DFT results

Zr4N in Cmce, (0 0 1) facet, N-terminated, with Zr beneath by r²SCAN → work function Φ 4.3 eV
GdNiAl2 in Cmcm, (1 0 0) facet, GdNiAl2-terminated, with GdNiAl2 beneath by r²SCAN → work function Φ 4.1 eV